Calculated properties

[DFT (r2SCAN)] Mg4BiSe2Cl (space group I4/mmm): mean electron effective mass = 0.31 electron masses
[SevenNet-l3i5 (machine-learned potential)] FeMn4In5 (space group P4/mmm) (remark: doubtful: it relaxed to a cell whose proportions differ from the given one's by over 8%): elastic constant C11 = 90.11 GPa, elastic constant C12 = 98.78 GPa, elastic constant C13 = 80.18 GPa, elastic constant C33 = 74.98 GPa, elastic constant C44 = 35.74 GPa
[r²SCAN+rVV10] CrSiSe3 (space group R-3): mean electron effective mass = 0.51 electron masses
[PET-OMAD-S (machine-learned potential)] PtNb2S6 (space group P1) (remark: doubtful: it includes the strain energy of another functional's geometry): energy relative to the C2/m order = -12.35 meV/atom
[PET-MAD-S 1.6 (machine-learned potential)] SrAg6As2 (space group P4/mmm): bulk modulus = 69 GPa
[DFT (r2SCAN)] Hf4Zr2InBi2 (space group Amm2): formation energy = -0.26 eV per atom
[LAK] TiCoSi (space group Pnma), (001)-plane biaxial strain: -2.4%: density of states within about 0.4 eV of the Fermi level = 0.692 states/eV per atom
[MACE-MPA-0 (machine-learned potential)] SrRuFeO6 (space group P-31m) (remark: not the ground state): volume = 14.0 Å³ per atom